Within anisotropic Eliashberg theory in r2SCAN, rhombohedral strontium rhodium germanide Sr2RhGe in R3m is found to have a superconducting temperature by anisotropic Eliashberg theory in r2SCAN, with any correction for spin-orbit coupling of 1.6 K.
cubic intermetallic MoAl12 in Im-3 was studied in anisotropic Eliashberg theory in r2SCAN, where its superconducting temperature by anisotropic Eliashberg theory in r2SCAN, with any correction for spin-orbit coupling equals 0.0 K.